Simulation summary

crystal; space group; functional; cell volume per atom [Å^3/atom]
C8H14O6Te2; P-1; rVV10; 9.5